Within MS0, Au2In2S3Se in C2 (remark: doubtful) is found to have a hole mass (harmonic mean over directions) of 1.511 m_e.
Within rVV10, Sb2SSe2 in C2/m (remark: doubtful) is found to have a hole mass (harmonic mean over directions) of 0.382 m_e.